Calculated properties

Calculations on rock salt Ga0.75Sc0.25N with La on 4.17% of the cation sites (stress-free, one quasi-random Ga34Sc12La2N48 cell) with r2SCAN+rVV10 yield an average volume per cation of 21.66 Å^3. With r2SCAN+rVV10, we obtain for (Mg, W) co-doped SrTiO3 perovskite (1 Mg and 1 W on Ti sites per 4 f.u.) (lowest arrangement found, stress-free, space group P-1) (remark: not checked against measurements; its symmetry isn't settled) an average distance from Sr to its bonded neighbors of 2.737 Å, a shortest Sr bond length of 2.608 Å, an effective coordination number (ECoN) of Sr of 11.1, a maximum displacement of strontium atoms from their ideal sites of 0.05 Å, an average distance from Ti to its bonded neighbors of 1.951 Å and a shortest Ti bond length of 1.899 Å. With r2SCAN meta-GGA, we obtain for amorphous TiN (without spin) (remark: not checked against measurements; a learned potential made the glass; rough, from one cell) a bulk modulus of 200 GPa. Calculations on the ligand redistribution SiHCl3(g) + SiH(CH3)3(g) → SiH2Cl2(g) + SiCl(CH3)3(g) with ωB97X-D3(BJ) yield a length of the new silicon–hydrogen bond in the first reaction product of 1.47 Å, a MBO of the newly formed Si–H bond in product 1 of 0.94, a Hirshfeld stockholder charge on the first product's silicon atom of 0.35 e, a new Si–Cl bond length in the second product of 2.08 Å, a BO_Mayer(Si–Cl) of the new bond in product 2 of 1.09 and a q(Si) (Hirshfeld, second product) of 0.39 e. Calculations on an O atom (bonded to 2 In, 1 Ga and 1 Zn; 3.67 Å from the defect) at interstitial H (charge +1; as a hydroxyl; nearest metals In at 2.3 Å, Ga at 2.6 Å, In at 2.6 Å, In at 2.7 Å and Ga at 2.9 Å) in amorphous multicomponent oxide with In, Ga and Zn cations in a mole ratio of 2:2:1 with r2SCAN meta-GGA (remark: not checked against measurements; a learned potential made the glass; without the cell's charged background, about 0.2 eV higher per unit of positive charge; with the core hole its sign may differ) yield an initial-state contribution to the O 1s binding energy shift from the average over O atoms in the defect-free film of 0.16 eV and an O 1s binding energy shift in the initial-state approximation, relative to the same atom without the defect of 0.07 eV. With rev-vdW-DF2, we obtain for SiH3SiH2* dissociation to SiH3* + SiH2* on Si-terminated TiSi2 (C54) (111) (remark: not checked against measurements) a surface reaction energy ΔE, each adsorbate in its own cell of -0.20 eV. With HSE06 ΔSCF on r2SCAN+rVV10 geometries, we obtain for a surface Ga atom (bonded to 3 As, and to C of the adsorbate; 0.1 Å below the adsorbate-free surface's top heavy atom) beside reacted InMe3 (split into C2H6In (on As) and CH3 (on Ga)) on clean GaAs(110) (coverage 0.74 per nm²) (remark: its lab check passed, but had no case like this; its calibration, in a metal, may not carry over; other products may be lower) a Ga 2p3/2 BE (vs. E_vac of the adsorbate-free surface, one-point calibration to experiment) of 1121.41 eV. Calculations on randomly distributed Cu_Ru substitutional defects in RuAl [Pm-3m] (11.8 per 100 lattice sites, or 24% of the Ru sites) with DFT (PBEsol) yield a ρ of 7.53 g/cm3 and a relative volume difference from the pristine crystal with the same number of sites (uncertain by 0.5 percentage points or more) of -0.4 %. Calculations on the gas-phase reaction SnCl3(OMe) → SnCl2(OMe) + Cl with a collision-limit estimate on ωB97M(2)//PBE0-D3(BJ) (remark: not checked against measurements) yield an upper-limit estimate of log10(k∞ / s⁻¹) at T = 200 °C of -21.9, an upper-limit estimate of log10(k∞ / s⁻¹) at T = 300 °C of -15.0 and an upper-limit estimate of log10(k∞ / s⁻¹) at T = 400 °C of -10.2. Calculations on an iridium-on-hafnium substitution in baddeleyite-type HfO2 (net spin 1 μB at charge -2 and 0 μB at charge -3) with HSE06 + one-dimensional multiphonon theory (remark: one charge is never the lowest (negative U); such values missed their lab check badly, and real capture can be far faster) yield a direct multiphonon-emission cross section for conduction-band electron capture at 300 K, q = -2 of 1.2e-19 cm², a direct multiphonon-emission cross section for conduction-band electron capture at 150 K, q = -2 of 4.1e-21 cm², a direct multiphonon-emission cross section for conduction-band electron capture at 450 K, q = -2 of 6.2e-19 cm², an electron capture coefficient Cn at 300 K by direct multiphonon capture, initial charge state -2 of 1.1e-12 cm³/s and an activation energy of the electron capture cross-section near 300 K, charge state -2 of 0.11 eV. Calculations on a substitutional titanium impurity in Ge (neutral) with HSE06 (partly with r2SCAN force constants) + T-matrix and Boltzmann transport (remark: the same calculation in r2SCAN missed its lab check; from a small supercell, whose images affect the defect strongly) yield a defect concentration nd that lowers κL by 10% at 300 K of 6.9e+18 cm⁻³ and a defect concentration nd that lowers κL by 50% at 300 K of 1.4e+20 cm⁻³. Calculations on a vacancy of P in zinc-blende InP [F-43m] (charge -1, atom: In with 4 P at 2.55 to 2.58 Å, 5.0 Å from the defect) with r2SCAN meta-GGA (remark: the vacancy's electrons may be shared out unevenly) yield a net Bader charge on In in the ground state of 0.81 e and a Δq_Bader(In) relative to the pristine bulk of -0.01 e. Calculations on an N atom (bonded to 3 C, and to Al of the surface) of intact adsorbed NMe3 on amorphous Al2O3 with 7.2 OH per nm² (coverage 0.90 per nm²) with PBEsol ΔSCF on r2SCAN+rVV10 geometries (remark: one small patch, and a learned potential made the glass; the surface is metastable, as it has a lower form) yield a N 1s BE (vs. E_vac of the adsorbate-free surface, one-point calibration to experiment) of 405.85 eV. With B2GP-PLYP-D3(BJ)//ωB97X-D3(BJ), we obtain for the gas-phase dissociative ionization e⁻ + Si(OH)(OEt)3 → Si(OEt)3⁺ + OH + 2 e⁻ (remark: not checked against measurements) a thermodynamic threshold (T = 0 K) of 11.54 eV. With PBEsol at r2SCAN's lattice, we obtain for interstitial oxygen in quartz (SiO2) [P3221] (charge 0, C1 symmetry, local vibrational mode: the highest of 2, in a phonon gap) (remark: its lab check passed, but had no case like this) a mode frequency (harmonic) of 983 cm⁻¹. With transition-state theory on CCSD(T)//PBE0-D3(BJ), we obtain for the gas-phase reaction SnH3(OtBu) → SnH3(OH) + Me2C=CH2 (remark: not checked against measurements) a log10[k∞(200 °C)/s⁻¹] of -13.6, a log10[k∞(300 °C)/s⁻¹] of -8.7 and a log10[k∞(400 °C)/s⁻¹] of -5.3. Calculations on Ge–Cl bond cleavage in Ge(OH)3-Cl by H3PO4 in aqueous solution (3 further explicit waters, etchant at 1 mol/L, associative path) with ωB97M-V/SMD//B3LYP-D4 (remark: this method missed its lab check) yield a gas-phase electronic term ΔE‡_gas of the Gibbs energy of activation at 25 °C of -148.8 kJ/mol, a continuum solvation contribution to ΔG‡ at 25 °C of 104.5 kJ/mol, a ZPE contribution to ΔG‡ at 25 °C of 7.8 kJ/mol, a thermal correction to ΔH‡ at 25 °C (ZPE not included) of -6.7 kJ/mol and an entropic contribution (−TΔS‡) to the Gibbs free energy of activation at 25 °C of 70.1 kJ/mol. Calculations on C2H2* dissociation to CHC* + H* at the (111) surface of copper with RPBE//rev-vdW-DF2 yield an activation energy from the adsorbed reactant of 1.75 eV and an energy of the activated complex relative to the reactant in the gas phase of 0.99 eV. Calculations on C on S's site beside C on S's site in the same plane in free-standing monolayer 2H-MoS2 with HSE06 hybrid DFT (remark: such sites, shapes and spins missed their lab check) yield a net spin magnetic moment (q = +1) of 1 Bohr magnetons, a net spin magnetic moment (q = 0) of 0.0 Bohr magnetons, a net spin magnetic moment (q = -1) of 1 Bohr magnetons and a net spin magnetic moment (q = -2) of 2 Bohr magnetons. With LDA on r2SCAN geometries, we obtain for the (0001) I3 (T2) stacking fault in AlN [P63mc] a −eΔφ across the fault, going toward the cation face (φ = electrostatic potential) of -0.559 eV. Calculations on Co on Zr's site in monoclinic ZrO2 [P21/c] (net spin 4 μB at charge -1 and 3 μB at charge -2) with r2SCAN meta-GGA (remark: from an extrapolated curve; such barriers missed their lab check, and real ones can be far lower) yield a height of the crossing point above the initial-state minimum in the configuration coordinate diagram, electron capture at q = -1 of 0.75 eV. Calculations on a free pair of neutral hydrogen and gold atoms (lowest electronic state found) with scalar-relativistic r2SCAN yield an E_HOMO at R = 1.3 Å of -6.70 eV. Calculations on the gas-phase ligand exchange In(CH3)3 + BH3 → InH(CH3)2 + BH2CH3 with ωB97X-D3(BJ) yield an entropy change of the reaction at 298 K and 1 bar of 9.8 J/(mol K) and a ΔZPE_rxn of 1.2 kJ/mol. Calculations on the reaction Mo(CO)6 → MoC6O6(NH2)* (in which the surface's Si-N bond parts, with what it took from the surface in brackets) at a full inhibitor layer of 2,2,6,6-tetramethyl-3,5-heptanedione (enol) (bound by Hthd + NH2* → C11H19O2* + NH3; 1.7 per nm²) on amorphous Si3N4 film surface with NH2 and NH site densities of 4.3 and 4.3 nm⁻², respectively (1.16 nm² cell, gas at 10 Pa) with transition-state theory on ωB97M-V//r2SCAN+rVV10 (remark: not checked against measurements; from a constrained structure, not a true saddle; its edge-sharing tetrahedra may be unusually reactive; one patch of a glass that a learned potential made; the slab has a lower form; with estimated vibrations) yield a log10 of the first-order rate constant for reaction of the adsorbed species, in s⁻¹, at 250 °C of -33.3. With vdW-DF2, we obtain for COS on an initially clean (010) face of NiSi, orthorhombic Pnma cell, shortest axis b (coverage 0.89 per nm², intact) (remark: the thin slab distorts; the surface is metastable, as it has a lower form) a minimum C-Si distance between adsorbate C and surface Si of 1.91 Å. With DFT-LDA, we obtain for t-Hf0.5Zr0.5O2:Zn (P42/nmc) with 6.25% Zn on the cation sublattice and 3.12% charge-compensating V_O on the O sublattice (stress-free, one quasi-random Hf15Zr15Zn2O62 cell) (remark: not checked against measurements) a tr(ε∞)/3 of 5.29. Calculations on the gas-phase abstraction In(CH3)3 + Cl → In(CH2)(CH3)2 + HCl with PBE0-D3(BJ)//ωB97X-D3(BJ) (remark: the same calculation in ωB97M-V missed its lab check on activation energies; the saddle lies below the separated products) yield an enthalpy barrier at 298 K with respect to the free reactants on the doublet potential energy surface of -43.4 kJ/mol. With rev-vdW-DF2, we obtain for XeF2 adsorbed on a bare NiAl(110) slab (coverage 1.08 per nm², reacted: split into Xe (unbound) and 2 × F (on Al), 2 Xe-F bonds opened) (remark: the same calculation in r2SCAN+rVV10 missed its lab check) an energy change on reactive adsorption of the gas-phase molecule (negative if exothermic) of -6.04 eV. With transition-state theory on RPBE//r2SCAN+rVV10, we obtain for the reaction GeCl2(g) + Cl* → GeCl3* (insertion in a surface bond) at a surface Si atom on (110) face of silicon capped with chlorine atoms (1.25 nm² cell) (remark: not checked against measurements; includes the strain of a crowded layer) a lg(r/s⁻¹) per free surface site, gas → TS, 1 Torr, 400 °C of -18.4, a lg(r/s⁻¹) per free surface site, gas → TS, 1 Torr, 600 °C of -13.9, a lg(r/s⁻¹) per free surface site, gas → TS, 1 Torr, 800 °C of -11.0 and a lg(r/s⁻¹) per free surface site, gas → TS, 1 Torr, 1000 °C of -9.0. With ωB97X-D3(BJ), we obtain for gaseous HfF2(OH)2 (name: difluorodihydroxohafnium) a Hf Hirshfeld charge of 0.96 e, a Hirshfeld partial charge on each fluorine atom of -0.29 e and a Hirshfeld charge per hydroxo ligand of -0.19 e. With LAK, we obtain for Pd2As [P-62m] (r2SCAN structure) a ⟨vF⟩ of 5.05 ×10⁵ m/s. With r2SCAN meta-GGA, we obtain for an O atom (bonded to 2 In and 1 Ga; to 2 In, 1 Ga and 1 Zn without the defect; 3.98 Å from the defect) at interstitial H (charge +1; as a hydroxyl; nearest metals Zn at 2.5 Å, In at 2.6 Å, In at 2.9 Å, In at 3.1 Å and Ga at 3.2 Å) in amorphous multicomponent oxide with In, Ga and Zn cations in a mole ratio of 4:2:3 (remark: not checked against measurements; a learned potential made the glass; without the cell's charged background, about 0.2 eV higher per unit of positive charge; with the core hole its sign may differ) an initial-state contribution to the O 1s binding energy shift from the average over O atoms in the defect-free film of 0.18 eV and an O 1s binding energy shift in the initial-state approximation, relative to the same atom without the defect of -0.01 eV.